| crystal | space group | case | functional | remark | result |
|---|---|---|---|---|---|
| fluorinated monoclinic HfO2(-111) surface (18.3 F/nm²) | - | surface Hf atom (bonded to 3 O and 4 F, and to F of the adsorbate; 2.2 Å below the adsorbate-free surface's top heavy atom) beside intact adsorbed hexafluorobutadiene, surface coverage 0.76 nm⁻² | r²SCAN on r²SCAN+rVV10 geometries | the surface is metastable, as it has a lower form | ground-state partial charge on Hf from Bader analysis 2.71 e |
| clean Pt(111) | - | Hf atom (in C6H18HfN3; bonded to 3 N, and to 3 Pt of the surface) of the adsorbed product of the step Hf(NMe2)4 → Hf(NMe2)3* + NMe2*, surface coverage 0.94 nm⁻² | r²SCAN on r²SCAN+rVV10 geometries | the program warned about the relaxation's electronic state; the product may have lower forms | ground-state partial charge on Hf from Bader analysis 2.22 e; Bader charge on Hf in the core-hole state, including the charge of the hole 2.11 e; increase in the adsorbate's Bader electron population with the core hole (an overestimate of the charge transfer) 0.87 |
| zirconium disilicide | Cmcm | vacancy-mediated migration of Hf, Zr-site substitution with a V_Zr partner, c < a < b setting | r2SCAN | - | net Bader charge of the Hf atom in the transition state 1.49 e; transition-state hafnium magnetic moment 0 μB; transition-state relaxation volume 7.3 Å³; shortest Hf-Si interatomic distance at the saddle point 2.70 Å |
| HfZrO4 | Pc | La on Hf's site next to La on Zr's site, polar orthorhombic phase, Hf and Zr in alternate (001) planes, charge 0, atom: Hf with 7 O at 2.03 to 2.31 Å, 3.6 Å from the defect | r2SCAN | - | ground-state q_Bader(Hf) 2.65 e; shift in the QTAIM atomic charge of Hf from its value in the defect-free crystal -0.01 e |
| hafnon (hafnium(IV) silicate) | - | vacant Si site adjacent to a F-on-O substitution, charge -3, atom: Hf with 7 O at 1.97 to 2.41 Å and 1 F at 2.21 Å, 2.2 Å from the defect | r2SCAN | - | ground-state q_Bader(Hf) 2.72 e; shift in the QTAIM atomic charge of Hf from its value in the defect-free crystal -0.02 e |
| bare Cu2O(111) surface | - | Hf atom (bonded to 3 N and 5 C, and to O of the surface) of intact adsorbed HfCp(NMe2)3, surface coverage 0.81 nm⁻² | r²SCAN on r²SCAN+rVV10 geometries | another termination may be more stable; the surface is metastable, as it has a lower form; partly dissociated, with a bond stretched by over 18%; less sure, as electrons probably drifted into a level that the hole pulls down | Bader charge on Hf in the core-hole state, including the charge of the hole 2.25 e; increase in the adsorbate's Bader electron population with the core hole (an overestimate of the charge transfer) 0.38 |
| Ru2Al3 intermetallic | I4/mmm | vacancy-mediated migration of Hf, substitutional on the Al site, paired with V_Al | r2SCAN | - | net atomic charge of Hf from Bader analysis, lowest-energy state 1.60 e; magnetic moment of Hf in the lowest-energy state 0 μB; ground-state relaxation volume 1.7 Å³; nearest hafnium-ruthenium separation in the lowest-energy state 2.65 Å; nearest hafnium-aluminum separation in the lowest-energy state 2.92 Å |
| a-SiO2 functionalized with OH at 4.1 groups/nm² | - | Hf atom (bonded to 4 O, and to O of the surface) of intact adsorbed Hf(OEt)4, surface coverage 0.34 nm⁻² | r²SCAN on r²SCAN+rVV10 geometries | one small patch, and a learned potential made the glass; the surface is metastable, as it has a lower form; at best metastable, as a reacted form is lower | ground-state partial charge on Hf from Bader analysis 2.58 e; Bader charge on Hf in the core-hole state, including the charge of the hole 2.72 e; increase in the adsorbate's Bader electron population with the core hole (an overestimate of the charge transfer) 0.11 |